First-principles data

| formula | case | method | remark | NQCC C_Q for ¹⁷O [MHz] |
|---|---|---|---|---|
| amorphous InGaZnO4 generated with a cooling rate of 270 K/ps | O atom (bonded to 1 In, 2 Ga and 1 Zn; 3.58 Å from the defect) at an O vacancy (charge 0; the missing O was bonded to 1 In, 2 Ga and 1 Zn; nearest metals Ga at 1.5 Å, Zn at 1.7 Å, Ga at 2.4 Å, In at 2.5 Å and In at 3.5 Å) | LAK on r2SCAN geometries | such values missed their lab check; a learned potential made the glass | -2.12 |